DFT results

| Formula | Case | Theory | Remark | Result |
|---|---|---|---|---|
| an extra W atom in amorphous GeSe | charge +1, Fermi level at mid-gap, mean over cells' lowest sites | r2SCAN+rVV10 on r2SCAN geometries | not checked against measurements; a learned potential made the glass | solution energy (against bulk W) 1.14 eV; solution energy (against a free W atom) -7.22 eV |
| amorphous Si$_{3}$N$_{4}$ with 4.3 × 10¹⁴ F/cm² and 4.3 × 10¹⁴ NH/cm² | etch step (*N)2(*NH)SiF + HF(g) → (*N)(*NH)SiF2 + *NH (HF breaking the Si-N back bond (to *N)), cleavage of the 1.80 Å bond of the Si initially coordinated by F at 1.59 Å and N at 1.69, 1.80 and 1.84 Å, cell area 1.16 nm² | r2SCAN+rVV10 | this method missed its lab check on barriers; its edge-sharing tetrahedra may be unusually reactive; one patch of a glass that a learned potential made; one site of one small amorphous model; the surface is metastable, as it has a lower form | activation barrier (from the adsorbed state) 1.16 eV; transition-state energy (relative to the separated reactants) 0.66 eV |
| cleavage of the In-O bond in In(OH)$_{2}$(H$_{2}$O)-OSi(OH)$_{3}$ (a model cluster for In silicate) by aqueous H$_{3}$PO$_{4}$ | plus 3 explicit H2O, etchant conc. 1 M, route beginning with attachment of the incoming group to the metal | LC-ωPBE-D3(BJ)/SMD//B3LYP-D4 | this method missed its lab check; the change with temperature is unreliable; the metal has fewer neighbors than in many solids, so may react far more easily than its film; the metal may hold too few waters; ωB97M-V's barriers on metals are below measured ones; forms with a further bridge, which can be much lower, were left out | log10 of the Eyring rate per bond in s⁻¹ (80 °C, 1 mol/L of etchant) 5.4; log10 of the Eyring rate per bond in s⁻¹ (160 °C, 1 mol/L of etchant) 7.0 |
| carbon ingress at the Si/Ti-terminated (210) face of TiSi | axes b < c < a, 1.0 C atoms/nm², from its most stable site up to 2.15 Å deep to that 2.15 to 4.3 Å deep | RPBE + harmonic transition-state theory on rescaled rev-vdW-DF2 geometries and vibrations | not checked against measurements; a host atom moved far off its site | log10 of the rate constant in s⁻¹ (200 °C) -5.4; log10 of the rate constant in s⁻¹ (300 °C) -2.2; log10 of the rate constant in s⁻¹ (400 °C) 0.0 |
| Pca2₁ Hf$_{0.5}$Zr$_{0.5}$O$_{2}$ with La on 6.25% and Ta on 6.25% of the cation sites | (001) film with ε$_{xx}$ = ε$_{yy}$ = -2% in the film plane, one Hf$_{14}$Zr$_{14}$La$_{2}$Ta$_{2}$O$_{64}$ SQS supercell, homogeneous reversal via space group Pbcm, O atoms traversing the cation planes | r2SCAN | the same calculation in r2SCAN+rVV10 missed its lab check; real films switch at far lower fields | intrinsic coercive field from the path's steepest slope (forward) 16.4 MV/cm; intrinsic coercive field from the path's steepest slope (backward) 15.0 MV/cm |
| bare m-HfO$_{2}$(001) surface | Cl atom (bonded to 2 Hf of the surface; Cl-surface Hf 2.54 to 2.76 Å) of reacted Si2Cl6 (split into Cl4Si2 (on O) and 2 × Cl (on Hf)), areal coverage of 0.95 per square nanometer | r2SCAN ΔSCF on r2SCAN+rVV10 geometries | not checked against measurements; the surface is metastable, as it has a lower form; other products may be lower | core-level Cl 2p3/2 binding-energy shift (relative to Cl bonded to Si in gaseous Si2Cl6) -2.86 eV; initial-state part of the Cl 2p3/2 shift (relative to Cl bonded to Si in gaseous Si2Cl6) -1.43 eV; final-state (screening) part of the Cl 2p3/2 shift (relative to Cl bonded to Si in gaseous Si2Cl6) -1.43 eV |
| amorphous In-Ga-Zn oxide (In:Ga:Zn = 3:2:1) | Ga atom (bonded to 4 O; 3.42 Å from the defect) at an O vacancy (charge 0; the missing O was bonded to 3 In; nearest metals In at 1.9 Å, In at 1.9 Å, In at 2.5 Å, In at 3.0 Å and Ga at 3.4 Å) | LAK on r2SCAN geometries | such values missed their lab check; a learned potential made the glass | quadrupole coupling C_Q of ⁷¹Ga 16.7 MHz |
| Al2O3 on 4H-SiC(0001) | O atom (bonded to 3 Al at 1.90 to 1.93 Å; 2.5 Å from the defect's centre; 2.1 Å into the amorphous Al2O3 from the interface at the C face (000-1) of 4H-SiC) at an O vacancy (charge 0; 2.1 Å into the amorphous Al2O3 from the interface at the C face (000-1) of 4H-SiC) in a stack | HSE06 | one small model of the interface | intrinsic-atomic-orbital (IAO) charge of O (ground state) -0.87 e |
| diffusion of the pair of substitutional W and a vacancy on Si sites along the (011) twin boundary in MnP-type NiSi | - | RPBE | not checked against measurements | segregation energy from the same defect in bulk NiSi (negative if bound) -0.58 eV |
| orthorhombic antipolar ZrO$_{2}$ (space group No. 61, Pbca) containing uncompensated oxygen vacancies on 1.56% of the O sublattice | clamping: polar-phase (111) plane at +2% biaxial strain, orientation: lowest in energy for this phase, cell: Zr$_{32}$O$_{63}$ | r2SCAN+rVV10 | - | volume per cation site 34.47 Å³; mean in-plane stress (positive if tensile) 7.8 GPa |
| P on Si's site near the interface of SiO2 on Si0.75Ge0.25(001) strained to Si | 3.5 Å into the Si0.75Ge0.25 from interface 1 | r2SCAN | one site in one model; shallow levels aren't counted | stable charge across the gap of Si0.75Ge0.25 1 e |
| H-terminated Si(001)-(2×1) under +3.0% in-plane strain | neutral Te atom on Si's site, lateral cell area of 2.51 nm² | r2SCAN+rVV10 | this method missed its lab check | segregation energy from the ninth atomic layer to the top atomic layer (negative if favourable) 0.68 eV; segregation energy from the ninth atomic layer to the second atomic layer (negative if favourable) -0.35 eV; segregation energy from the ninth atomic layer to the third atomic layer (between the dimer rows) (negative if favourable) -0.08 eV; segregation energy from the ninth atomic layer to the third atomic layer (under a dimer row) (negative if favourable) 0.00 eV; segregation energy from the ninth atomic layer to the fourth atomic layer (between the dimer rows) (negative if favourable) -0.01 eV; segregation energy from the ninth atomic layer to the fourth atomic layer (under a dimer row) (negative if favourable) 0.06 eV |
| elemental silicon | substitutional Te atom paired with a substitutional Bi atom (Te$_\text{Si}$–Bi$_\text{Si}$), ground-state configuration in each charge state | HSE06 | the pair may not be bound; a charge isn't stable at this strain | transition level above the valence band top at -2% biaxial strain in the (001) plane in the most favourable orientation (+3/+1) -0.032 eV; transition level above the valence band top at +2% biaxial strain in the (001) plane in the most favourable orientation (+3/+1) -0.062 eV |
| dissociation of adsorbed SiH$_{2}$Cl$_{2}$ into SiH$_{2}$Cl* and Cl* on the Co/Si-terminated (100) surface of CoSi at a Cp precoverage of 1.9 nm⁻² | lateral cell area: 1.56 nm² | harmonic transition-state theory on r2SCAN+rVV10//rev-vdW-DF2 | the same calculation in rev-vdW-DF2 missed its lab check on clean surfaces' barriers; the barrier may be too high, as the path starts above the reactants' lowest state; the slab's lower magnetic state isn't used | log10 of the forward rate constant in s⁻¹ (200 °C) 7.4; log10 of the forward rate constant in s⁻¹ (300 °C) 8.3; log10 of the forward rate constant in s⁻¹ (400 °C) 9.0; log10 of the backward rate constant in s⁻¹ (300 °C, per site at unit coverages) 6.6; log10 of the reaction probability per collision from the gas (300 °C, if the layer doesn't block it) 0.0 |
| rutile (titanium(IV) oxide) | substitutional K on the Ti site | HSE06 | the host's gap is unsure | transition level below conduction band (+1/-1) 2.77 eV |
| CH$_{2}$CCHN on θ-CuAl$_{2}$(101), Al/Cu termination | - | rev-vdW-DF2 | the surface itself rearranges | net Bader charge on the adsorbate -2.48 e; work function change on adsorption (one adsorbate per 1.41 nm²) -0.23 eV; highest harmonic wavenumber of the adsorbate 3092 cm-1 |